Calculated properties

When the reaction SiH3N(CH3)2* → N(CH3)2* + SiH3* on Ru/Si-terminated CsCl-type RuSi(110) precovered with 16.5 Ru per nm² (0.97 nm² cell) is calculated with rev-vdW-DF2 (remark: this method missed its lab check on clean surfaces' barriers; the program warned about an electronic state; the path may rise further; only an estimate, as no saddle converged; a reactant or product has no intact minimum; further bonds break past the saddle), the TS energy vs. gas-phase reactant is -0.73 eV. When the elementary step CoH(PF3)4* → Co(PF3)4* + H* on CoSi(100) (Co/Si termination, PF3 precoverage 2.6 nm⁻²) (lateral cell area: 1.56 nm²) is calculated with RPBE//rev-vdW-DF2, the TS energy vs. gas-phase reactant is 1.59 eV. We ran optB88-vdW//rev-vdW-DF2 on the dissociation of adsorbed SiHCl3 into adsorbed SiHCl2 and Cl on the F-covered, Si-terminated NbSi2(10-12) surface (16.3 F nm⁻²) (lateral cell area: 1.53 nm²) (remark: the same calculation in rev-vdW-DF2 missed its lab check on clean surfaces' barriers; the layer has a lower arrangement that the search missed; the barrier may be too high, as the path starts above the reactants' lowest state; the surface itself rearranges; the layer rearranges into a higher form than its reference, and a lower one may exist; may include a further rebuilding of the surface) and found that its TS energy vs. gas-phase reactant is 3.94 eV. When CH3CH2I(ads) → C2H5(ads) + I(ads) on Mo(110) at a (CH3)3CN precoverage of 2.9 nm⁻² (lateral cell area: 1.75 nm²) is calculated with optB88-vdW//rev-vdW-DF2 (remark: the same calculation in rev-vdW-DF2 missed its lab check on clean surfaces' barriers; any barrier to entering the layer is left out), the TS energy vs. gas-phase reactant is -0.73 eV.